AuHg2AlS4 in I-42m / r²SCAN / lowest ω_opt(Γ) (< 0 if imaginary): -35.32 cm⁻¹